compound	symmetry	case	theory	remark	result
baddeleyite-type HfO2	-	Ba-on-Hf substitution (Ba_Hf), charge -1, spin 1/2, about C1 symmetry, nucleus: Hf with 7 O at 2.00 to 2.75 Å, 2.75 Å from the atom with the most spin	DD-PBE0 on HSE06 geometries	this charge is never the stable one	net spin on the atom (in its Voronoi cell) -0.010 electrons
reaction HfH(cyclo[CCHCHCHCH])Cp(NH)* → HfHCp(NH)* + cyclo[CCHCHCHCH]* on Hf/N-terminated HfN(100)	-	-	optB88-vdW//rev-vdW-DF2	the same calculation in rev-vdW-DF2 missed its lab check; only an estimate, as no saddle converged	activation barrier from the adsorbed reactant 1.38 eV
La2O3(0001) (hexagonal, hydroxylated, 10.0 OH/nm²)	-	surface O atom (bonded to 2 La, and to Ta of the adsorbate; 0.2 Å below the adsorbate-free surface's top heavy atom) beside the adsorbed product of the step O-Ta(NtBu)(NEt2)2* + H2O → O-Ta(NtBu)(NEt2)(OH)* + HNEt2 (earlier: Ta(NtBu)(NEt2)3 binds at O-H and loses NEt2 as HNEt2), coverage 0.83 × 10¹⁴ cm⁻²	r²SCAN ΔSCF on r²SCAN+rVV10 geometries	its lab check passed, but had no case like this; one of several forms of this termination; the surface is metastable, as it has a lower form; the product may have lower forms; a little less sure, as it converged slowly	core-level O 1s binding energy (from the vacuum level of the adsorbate-free surface, calibrated to one measured line) 533.02 eV
4H-SiC	P63mc	B on Si's site next to Cl on C's site, 4H polytype, charge -1, spin 1/2, on the hexagonal site of C and the quasi-cubic site of Si, about C1 symmetry, nucleus: Cl with 2 Si at 2.14 to 2.44 Å and 1 B at 2.31 Å, part of the defect, 2.44 Å from the atom with the most spin	HSE06	the isotropic part lacks core polarization; in a test radical the isotropic part was over 25% off the all-electron value	principal ³⁵Cl hyperfine value (smallest in size) 40.1 MHz; principal ³⁵Cl hyperfine value (middle in size) 40.2 MHz; principal ³⁵Cl hyperfine value (largest in size) 49.0 MHz
excess Pt atom in non-crystalline Cu50Zr50	-	largest interstitial voids as initial sites, relaxed, arithmetic mean over sites	RPBE on r²SCAN geometries	not checked against measurements; a learned potential made the glass	solution energy (against bulk Pt) -1.73 eV
the gas-phase dissociative electron attachment e⁻ + CuCp(OH) → Cu(OH)⁻ + Cp	-	-	CCSD(T)//ωB97X-D3(BJ)	not checked against measurements	thermochemical threshold energy at 0 K 1.31 eV
the gas-phase dissociative ionization e⁻ + Sn(NMe2) → Sn + NMe2⁺ (rearranged) + 2 e⁻	-	-	r²SCAN-D4//ωB97X-D3(BJ)	not checked against measurements; an atom's spin-orbit lowering may be too small	thermochemical threshold energy at 0 K 8.43 eV
reaction Rh(EtCp)(chd)* + O* → Rh(cyclo[C(CHCH3)CHCHCHCH])(chd)* + OH* on Rh(211) precovered with 7.9 O per nm²	-	1.78 nm² cell, chd: 1,3-cyclohexadiene	RPBE//rev-vdW-DF2	the layer rearranges into a higher form than its reference, and a lower one may exist; the clean surface's cell may differ in width; it binds differently on the clean surface	energy of the transition state less that on the clean surface, both relative to the gas 2.08 eV
Ga on Hf's site near the interface of amorphous HfO2 on amorphous In3GaZn2O8	-	0.1 Å into the amorphous In3GaZn2O8 from interface 1, at a site bonded to 6 O	HISS	one site in one model; shallow levels aren't counted	stable charge with the Fermi level at the VBM of amorphous In3GaZn2O8 1 e; stable charge with the Fermi level at the CBM of amorphous In3GaZn2O8 -1 e
amorphous In-Ga-Zn-O (In:Ga:Zn = 1:2:1)	-	O atom (bonded to 3 Ga at 1.89 to 1.92 Å), pristine structure from quench run 5	r²SCAN with semicore states	such values missed their lab check; a learned potential made the glass	quadrupole coupling C_Q of ¹⁷O 5.80 MHz
alpha-Al2O3	R-3c	Ca on Al's site next to Ca on Al's site, charge -1, spin 1/2, about C1 symmetry, nucleus: Ca with 6 O at 2.05 to 2.40 Å, part of the defect, 2.22 Å from the atom with the most spin	HSE06	the isotropic part lacks core polarization	isotropic ⁴³Ca hyperfine coupling a 5.04 MHz; axial ⁴³Ca hyperfine coupling b (A∥ = a + 2b) -0.36 MHz
NbSi2	P6222	O migration by the interstitial mechanism, in the fastest direction, within the (001) plane, under 1 bar of O2, as if the solution stayed dilute and no compound formed	PBEsol + harmonic transition-state theory on rescaled r²SCAN geometries and vibrations	not checked against measurements; reaching this path from the most stable site may cost more	log10 of the permeability in atoms/(m s) (400 °C) 16.2; log10 of the permeability in atoms/(m s) (800 °C) 16.6